First-principles data

According to r2SCAN, H diffusion along the (10-11)[1-210] symmetric tilt grain boundary in hcp Ru (remark: this method missed its lab check) has a segregation energy from its most stable site in bulk Ru (negative if bound) of -0.06 eV.